DFT results

Task: estimate the DD-r²SCANH result for Y4S2TeSeH4 (C2/m) (on the lattice of La4S2TeSeH4).
Answer: calculated minimum direct energy gap 2.872 eV

Task: estimate the PBEsol result for PtSrO3 (Cmcm) (remark: doubtful).
Answer: ε_s 12.7

Task: estimate the PBEsol result for LuAuSSe (R-3m) (remark: doubtful).
Answer: mean high-frequency relative permittivity 11.98 and direction-averaged n(0) 3.462

Q: What does PET-OMat-S (machine-learned potential) give for Ni2In-type CoMnGe?
A: The atomic volume is 12.3 Å³ per atom.